First-principles data

| compound | symmetry | system | theory | remark | result |
|---|---|---|---|---|---|
| O4 Pt1 Se1 | I-4 | - | r²SCAN | doubtful: two programs disagree under PBEsol | mean lattice thermal conductivity at 300 K 14.87 W/(m K); lattice thermal conductivity across the c axis at 300 K 19.73 W/(m K); lattice thermal conductivity along the c axis at 300 K 5.146 W/(m K); mean lattice thermal conductivity at 300 K with a single isotope of each element 14.97 W/(m K) |
| Al1 N3 P1 Sb3 | P3m1 | - | LDA | doubtful: it relaxed to a cell whose proportions differ from the given one's by over 8% | lowest optical phonon at the zone centre (negative if imaginary) -37.74 cm⁻¹ |
| As2 In5 N1 P2 | R3m | at 2 GPa | r2SCAN+D3(BJ)-ATM | - | volume 23.8 Å³ per atom |
| HfPtAg2 | I4/mmm | on the lattice of HfPtPd2 | LDA | - | density of states within about 0.2 eV of the Fermi level 0.457 states/eV per atom; mean Fermi velocity 4.488 10⁵ m/s |
| S2 Sc3 Se1 | Immm | - | rMS-RPBEl | - | density of states within about 0.2 eV of the Fermi level 0.541 states/eV per atom |
| FrRbNa2OBr2 | I4mm | - | PBEsol | - | electron effective mass 0.30 electron masses |
| NaBC | P63/mmc | +1.5% biaxial strain in the (0001) plane | HSE06 | - | calculated band gap 1.93 eV |
| Ag1 O3 Ta1 | C2/m | +1.6% biaxial strain in the (010) plane, other dimensions held | PBEsol | without LO-TO splitting | highest zone-center phonon 893 cm⁻¹ |
| CaCo2Si2 | I4/mmm | +1% uniaxial strain along [110] | r²SCAN | - | mean transverse strain -0.218 % |
| P1 Si1 W2 | P4mm | - | HSE12s | - | volume 13.7 Å³ per atom |
| fluorite-type PtAl2 | Fm-3m | +1.12% shear strain between [001] and [110] | HSE06 | - | lowest optical phonon at the zone centre (negative if imaginary) 232.8 cm⁻¹ |
| Cl1 F1 N2 Th2 | R3m | - | PBEsol | - | highest zone-centre vibration of the computed cell 619.5 cm⁻¹ |
| Ca1 Cs1 P1 | P4/nmm | - | r²SCAN | - | lowest optical phonon at the zone centre (negative if imaginary) 49.74 cm⁻¹; mean electronic relative permittivity 5.247; long-wavelength refractive index (mean over directions) 2.291; birefringence (extraordinary less ordinary index) -0.047 |
| Ba1 F6 V1 Zn1 | P312 | - | PBEsol+DMFT | - | calculated band gap 2.06 eV |
| open-framework Si (Si24) | Cmcm | -0.8% uniaxial strain along [010] | HSE06 | - | longest distance from Si to its first shell of neighbours 2.376 Å; mean transverse strain 0.172 % |
| Cu2P | Fm-3m | - | LDA (VWN) | - | calculated band gap 0.00 eV |